Formula; System; Method; Remark; Valence band maximum below the vacuum level [eV]
WSSe; sheet; PBEsol; -; 5.37
Ga₄Te₂SeS; two-dimensional crystal; LDA; doubtful; 5.12
HfZrSiGeTe₈; two-dimensional crystal, +1% uniaxial strain along the shortest lattice vector; PBE; -; 4.80
HfZrS₂Se₂; two-dimensional crystal, in-plane εxx = εyy = -1%; revPBE; -; 5.67